Computed values

compound, symmetry, theory, total magnetic moment per atom [μ_B/atom]
SrMnBr4, P2/m, r²SCAN+U+rVV10, 0.00
LuIrGe2, Cmcm, r2SCAN, 0.00
Tl3Ag2SbTe4, C2/m, r²SCAN+rVV10, 0.00
RbKAsP2, Fmmm, r²SCAN+rVV10, 0.00